First-principles data

IrCuNiAl3 (P4mm); PBEsol; D(E) averaged from about 0.2 eV below to about 0.2 eV above EF 0.233 states/eV per atom; polarization-averaged intraband plasma energy 4.463 eV; Drude plasma frequency for light polarized in the basal plane 4.980 eV; ⟨ρλ⟩ (orientational average) 18.65 10⁻¹⁶ Ω m²; bulk resistivity × MFP, basal plane 15.08 10⁻¹⁶ Ω m²; (ρλ)_c 35.40 10⁻¹⁶ Ω m²